Calculated properties

Crystal  Space group  Theory  Enthalpy of formation [eV per atom]  experiment
MgPdBr₆  R3, rhombohedral  vdW-DF-cx  -0.72  -
YNiC₂  Cc, monoclinic  r²SCAN  -0.41  -
Bi₂O₃ (bismuth trioxide)  Cm, monoclinic  r2SCAN+rVV10  -1.19  Bi2O3 (P21/c): formation enthalpy -1.175 eV/atom
CdMn4O5  I4/m  r2SCAN+U  -1.82  -